Q: What does r²SCAN give for the point defect V_Y× in Mn3Y3S8 [R-3m] (28-atom supercell, referenced to the pure elements) (remark: not the ground state; doubtful: it includes the strain energy of another functional's geometry)?
A: The formation energy is 8.52 eV.

Q: What does GGA-PBEsol give for the (010) facet of NbBiBa2O6 [C2/m] (d_slab = 6.0 Å)?
A: The ionization energy is 5.39 eV.

Task: estimate the GGA-PBEsol result for Cu6Pt5PdNi2Co2 [P1].
Answer: magnetic moment 0.30 μB per atom

Q: What does r²SCAN give for AlIrLu [P-62m]?
A: The density of states within about 0.4 eV of the Fermi level is 0.563 states/eV per atom.

Task: estimate the AM05 result for PbSn2Sr3Ba3Ge3 [C2] (remark: doubtful: it includes the strain energy of another functional's geometry).
Answer: formation energy -0.69 eV per atom

Task: estimate the r²SCAN+SOC result for the (100) facet of Zn6Ag3Au2 [C2/m] (d_slab = 18.7 Å).
Answer: work function 4.39 eV

Task: estimate the r²SCAN result for the point defect Cl_i× in BiMgRbCl6 [P312] (27-atom host supercell).
Answer: net spin moment of the cell 1 μB and largest spin moment on one atom 0.370 μB

Task: estimate the r²SCAN result for the (110) facet of NiRu4Hf5 [P4/mmm] (d_slab = 9.0 Å) (remark: doubtful: the cells may differ in a second way, such as a distortion that only some of them made, so their differences needn't come from the stated change).
Answer: surface energy 2.27 J/m²

Task: estimate the LDA result for TiMgN2 [R-3m].
Answer: theoretical band gap 0.25 eV

Task: estimate the LDA result for Li substituting for Mg (site 2 of 3) in Ba2Mg4InGa3 [P-4m2] (1 in 16) (remark: doubtful: it includes the strain energy of another functional's geometry).
Answer: substitution energy 0.42 eV

Q: What does PET-OMat-S (machine-learned potential) give for SnIr6Ge [I-42m] (remark: doubtful: the cell and its end members may not have kept one structure)?
A: The energy of mixing from Ir3Ge and Ir3Sn in the I4/mcm structure is 28.74 meV/atom.

Task: estimate the GGA-PBEsol result for the (10-10) facet of Bi2La3Se [P-3m1] (d_slab = 3.9 Å).
Answer: work function 3.00 eV